surface reaction HCO_ads → CH_ads + O_ads on single-crystal Mo(321) / harmonic transition-state theory on RPBE//rev-vdW-DF2 / log10 of the forward rate constant in s⁻¹ at 200 °C 10.8 / log10 of the forward rate constant in s⁻¹ at 300 °C 11.2 / log10 of the forward rate constant in s⁻¹ at 400 °C 11.5 / log10 of the reverse reaction rate per site in s⁻¹ at unit coverages and 300 °C -2.1
surface reaction CHCHCH_ads → CHCHC_ads + H_ads on single-crystal Rh(211) / harmonic transition-state theory on RPBE//rev-vdW-DF2 / log10 of the forward rate constant in s⁻¹ at 200 °C 12.5 / log10 of the forward rate constant in s⁻¹ at 300 °C 12.6 / log10 of the forward rate constant in s⁻¹ at 400 °C 12.7 / log10 of the reverse reaction rate per site in s⁻¹ at unit coverages and 300 °C 6.4
reaction Ru(hfac)2(CO)2* + O* → Ru(hfac)(CO)2* + CF3C(O)2CHC(CF3)O* on Ru(0001), hfac: hexafluoroacetylacetonate / harmonic transition-state theory on rev-vdW-DF2 (remark: this method missed its lab check on barriers; only an estimate, as no saddle converged) / base-10 logarithm of the per-site forward rate constant in s⁻¹ at 200 °C and unit coverages -4.4 / base-10 logarithm of the per-site forward rate constant in s⁻¹ at 300 °C and unit coverages -0.9 / base-10 logarithm of the per-site forward rate constant in s⁻¹ at 400 °C and unit coverages 1.6 / log10 of the reverse reaction rate per site in s⁻¹ at unit coverages and 300 °C -6.0
the reaction CH2CHCH2* + O* → CH2CHCH* + OH* on Ir(111) / harmonic transition-state theory on optB88-vdW//rev-vdW-DF2 (remark: the same calculation in rev-vdW-DF2 missed its lab check on barriers; a lower path, on which other bonds change too, may exist) / base-10 logarithm of the per-site forward rate constant in s⁻¹ at 200 °C and unit coverages -1.1 / base-10 logarithm of the per-site forward rate constant in s⁻¹ at 300 °C and unit coverages 1.3 / base-10 logarithm of the per-site forward rate constant in s⁻¹ at 400 °C and unit coverages 3.0 / log10 of the reverse reaction rate per site in s⁻¹ at unit coverages and 300 °C 3.6
the reaction SiI3CH3* → CH3* + SiI3* on Si-terminated TiSi(210) (axes b < c < a) / harmonic transition-state theory on rev-vdW-DF2 (remark: this method missed its lab check on barriers; an adsorbate has partly split; only an estimate, as no saddle converged; further bonds break past the saddle) / log10 of the forward rate constant in s⁻¹ at 200 °C 0.3 / log10 of the forward rate constant in s⁻¹ at 300 °C 2.6 / log10 of the forward rate constant in s⁻¹ at 400 °C 4.2 / log10 of the reverse reaction rate per site in s⁻¹ at unit coverages and 300 °C 3.1
reaction Mo(C6H6)* → Mo* + C6H6* on Si-terminated hexagonal MoSi2(10-11) / harmonic transition-state theory on rev-vdW-DF2 (remark: this method missed its lab check on barriers; the saddle has no imaginary mode on a rigid slab; a much lower path may exist; DFT didn't follow the whole path) / log10 of the forward rate constant in s⁻¹ at 200 °C -17.3 / log10 of the forward rate constant in s⁻¹ at 300 °C -12.0 / log10 of the forward rate constant in s⁻¹ at 400 °C -8.3 / log10 of the reverse reaction rate per site in s⁻¹ at unit coverages and 300 °C 3.1